1. grain boundary diffusion of Ga along the Σ7 (321)[$\bar{1}$11] symmetric tilt boundary in fcc Au: PBEsol (remark: the same calculation in r2SCAN missed its lab check) activation energy for migration of the Ga–vacancy pair on Au sites along [$\bar{1}$11] 0.63 eV, activation energy for migration of the Ga–vacancy pair on Au sites along [1$\bar{4}$5] 0.63 eV, diffusion barrier of the Ga interstitial or interstitialcy along [$\bar{1}$11] 0.81 eV, diffusion barrier of the Ga interstitial or interstitialcy along [1$\bar{4}$5] 0.87 eV